Computed values

With HSE06 hybrid DFT, we obtain for Pb2ZrTiO6 in No. 99 (-2% biaxial strain in the (001) plane) a calculated lowest direct bandgap of 3.898 eV.
Calculations on Cs2PdC2 in No. 164 with DFT (PBEsol) yield a calculated lowest direct bandgap of 1.733 eV.
Calculations on Sc2Ge2Te5 in No. 164 (-3% uniaxial strain along [1-100]) with rev-vdW-DF2 yield a calculated lowest direct bandgap of 0.694 eV.
With rev-vdW-DF2, we obtain for HgSbNI2 in No. 38 a calculated lowest direct bandgap of 1.414 eV.